Calculated properties

| crystal | space group | case | method | D(E) averaged from about 0.2 eV below to about 0.2 eV above E$_{F}$ [states/eV per atom] |
|---|---|---|---|---|
| ordered Ta$_{0.5}$Nb$_{0.5}$Ru | P4/mmm, no. 123 | +2.25% isotropic strain within the (001) plane | PBE | 0.958 |
| TaWMo$_{3}$As$_{5}$ | P3m1, no. 156 | lattice fixed to that of TaWMo$_{3}$P$_{5}$ | PBEsol | 0.392 |